Calculated properties

According to r²SCAN, HgTl2ClF in I-4m2, #119 has a volume of 30 Å³/atom.